When orthorhombic In2AlN3 (Cmc21) (+1.5% equibiaxial strain in (100)) is calculated with PBEsol+D3, the atomic volume is 14 Å³ per atom. We ran PET-MAD-S 1.6 (machine-learned potential) on monoclinic HfTiN2 (C2) (+1.2% equibiaxial strain in (001)) and found that its strain energy is 3.681 meV per atom and its average in-plane stress (tensile positive) is 4.588 GPa. When tetragonal Ca2MnFeSi2 (P-4m2) is calculated with GGA-PBE, the net spin moment is 0.5 μB/atom. We ran LAK on FeZn3C4 (Immm) and found that its electronic density of states near the Fermi level (within about 0.2 eV) is 0.319 states/eV per atom. We ran DFT-LDA on rhombohedral TaNb2VN4 (R3m) and found that its electronic density of states near the Fermi level (within about 0.2 eV) is 0.605 states/eV per atom. We ran PBE+U on orthorhombic MgAg2CrF7 (Imma) and found that its highest spin magnetic moment among all atomic sites is 2.920 μ_B. We ran GGA-PBEsol on CdHg4S5 (I-4m2) and found that its lowest zone-center optical phonon frequency (negative if imaginary) is 24.53 1/cm. When tetragonal Sr2ZrHfO6 (I4/m) is calculated with GGA-PBEsol, the density ρ is 6.603 g cm⁻³, the mean NN distance is 2.176 Å, the unit-cell edge length a is 5.726 Å, the lattice parameter c is 8.298 Å and the average Hf-site bond length (6 nearest neighbors) is 2.072 Å. We ran PBE0 on α-GeTe (R3m) and found that its calculated direct gap Eg,dir is 1.634 eV. When hexagonal Cd2Bi (P63/mmc) (under 1.5 GPa pressure) is calculated with GGA-PBE, the volume strain εV is -3.201 %. When tetragonal SrYGaO4 (I4mm) is calculated with GGA-PBE, the density ρ is 5.720 g cm⁻³, the mean NN distance is 2.076 Å, the unit-cell edge length a is 3.836 Å, the lattice parameter c is 12.24 Å and the average distance from the Sr site to the atoms in its nearest-neighbour shell is 2.321 Å. When tetragonal MoFeGa (I4mm) (+3.6% strain along [001], no Poisson relaxation) is calculated with r²SCAN (remark: doubtful), the electronic density of states near the Fermi level (within about 0.2 eV) is 0.754 states/eV per atom and the average Fermi velocity is 2.913 10⁵ m/s. In the lab, Ni (Fm-3m) shows a density of 8.9 g/cm³ (fibre) and a = 3.524 Å (cubic). We ran GGA-PBE on nickel and found that its density ρ is 8.971 g cm⁻³, its mean NN distance is 2.486 Å, its unit-cell edge length a is 3.516 Å and its average Ni-site bond length (12 nearest neighbors) is 2.486 Å. In the lab, unstrained Cu2FeSnS4 (stannite, I-42m) shows a density of 4.4 g/cm³ (average for mineral). We ran GGA-PBEsol on orthorhombic copper iron tin sulphide (Fmm2) (+0.5% [100] uniaxial strain) and found that its unit-cell edge length a is 7.641 Å, its b-axis lattice constant is 7.611 Å, its lattice parameter c is 10.48 Å, its density ρ is 4.684 g cm⁻³, its mean NN distance is 2.280 Å and its shortest Fe–neighbor distance in the first coordination shell is 2.244 Å. When tetragonal Ga4AlAs5 (I-4) (-2.4% equibiaxial strain in (001)) is calculated with PET-OMat-S (machine-learned potential), the atomic volume is 23 Å³ per atom. We ran SevenNet-l3i5 (machine-learned potential) on cubic Al3BN4 (P-43m) and found that its atomic volume is 9 Å³ per atom.